DFT results

derived from HSE06, and from the study of self-trapping (r2SCAN, with the carrier's self-interaction removed), with any spin-orbit correction gives LiSc₇Al(NH)(NH₂)₃F₂₀ (P1, triclinic) a calculated separation of the self-trapped hole level from the CBM (any SOC correction included in the gap) of 1.53 eV.

r2SCAN+rVV10 gives the neutral point defect V_Se in Sr₃LaSbTe₂Se (R3m, rhombohedral) a vacancy-induced Δμ_tot of 0.00 μB.

DFT (r2SCAN) predicts that Cu₆GaGe (P4/mmm, tetragonal) has a cell volume per atom of 12.2 Å^3/atom.

r2SCAN+U predicts that Mg7Co2O9 (Fm-3m) has a cell volume per atom of 9.4 Å^3/atom.

DFT (r2SCAN) gives the (1 1 2) surface plane of TaNbSi (P4/mbm, tetragonal) (remark: on (112), next to Ta) a ΔE‡_diss(CH₄*, r²SCAN) of 0.32 eV, an Ea(CH₄(g) dissociative adsorption, r2SCAN) of 0.01 eV and an energy of the CH₄ dissociation transition state with the r2SCAN functional of 0.01 eV.

DFT (r2SCAN) predicts that Co2Sn5 (C2/c) has a compression modulus of 94 GPa.

r2SCANh gives MgHfGe₃O₉ (R3̄, rhombohedral) a cell volume per atom of 10.0 Å^3/atom.

hybrid DFT (HSE06) gives Mg₂NiZn₂Ge (C2/m, monoclinic) a formation energy per atom of -0.20 eV atom⁻¹.

DFT (r2SCAN) predicts that the (1 0 0) surface plane of Li₃MgCd₂Te₃Br₃ (Pmn2₁, orthorhombic) has a specific surface energy of 0.22 J/m2.

hybrid DFT (HSE06) gives CsPt₃IrTe₂S₆ (P3̄m1, trigonal) a calculated direct gap Eg^dir of 1.60 eV.

DFT (r2SCAN) gives CsSc₄Zr₂N₇ (R3̄m, rhombohedral) a total magnetic moment per atom of 0.00 μ_B/atom.

DFT (r2SCAN) predicts that the (1 0 1) surface plane of V₅NiRh₂ (P4̄m2, tetragonal) has a specific surface energy of 2.75 J/m2.

an estimate of Ce³⁺'s light (r2SCAN+U ΔSCF and a learned potential's force constants) gives K₂Ba₃Mg₂H₁₂ (R3̄m, rhombohedral) an estimated Stokes shift for trivalent cerium of 0.21 eV and a predicted full width at half maximum of each of the two Ce³⁺ emission sub-bands at 300 K of 257 meV.

DFT (PBEsol) gives HfVAlC (P6₃mc, hexagonal) a formation energy per atom of -0.57 eV atom⁻¹.

r2SCAN+rVV10 gives KLiAgSbS₄ (I4̄, tetragonal) a calculated VBM–CBM gap of 1.63 eV.

r2SCAN+rVV10 predicts that CaSnS2 (R-3m) has a compression modulus of 62 GPa.